Calculated properties

| compound | system | theory | remark | result |
|---|---|---|---|---|
| Si dangling bond (backed by three C) with P in place of the Si near the interface of SiO2 on the polar faces of 4H-SiC (model 3) | 0.7 Å inside 4H-SiC from interface 1, SiO₂/4H-SiC on the (0001) Si face | HISS | one site in one model; not checked against measurements | passivation reaction energy (negative if exothermic) exchanging atoms with black P and Si (Fermi level at mid-gap of 4H-SiC) -0.24 eV |
| a Si dangling bond (backed by two Si and one O) with P in place of the Si near the interface of Al2O3 on Si(001) | 0.6 Å into the Si from interface 2, the lower (001) face of Si against Al2O3 | HISS | one site in one model; not checked against measurements | passivation reaction energy (negative if exothermic) exchanging atoms with black P and Si (Fermi level at mid-gap of Si) -0.80 eV |
| P-for-Si substitution at an undercoordinated Si site (three Si–N back bonds, one dangling bond) near the interface in SiO₂-capped Si₃N₄ | a-Si₃N₄ side of interface 1, d = 2.0 Å | r²SCAN | one site in one model; not checked against measurements | passivation reaction energy (negative if exothermic) exchanging atoms with black P and Si (Fermi level at mid-gap of amorphous Si3N4) 0.09 eV |
| Si dangling bond (backed by two Si and one O) with P in place of the Si near the interface of HfO2/SiO2 on Si(001) | top interface SiO₂/Si(001), no. 1, 0.6 Å on the Si side | HSE | one site in one model; not checked against measurements | passivation reaction energy (negative if exothermic) exchanging atoms with black P and Si (Fermi level at mid-gap of Si) -0.37 eV |
| SiO2 on Si(001) (model 3) | Si dangling bond (backed by three Si, a centre of the Pb family) with P in place of the Si near the interface, 0.9 Å into the Si from interface 1 | r²SCAN | one site in one model; not checked against measurements | passivation reaction energy (negative if exothermic) exchanging atoms with black P and Si (Fermi level at mid-gap of Si) -1.61 eV |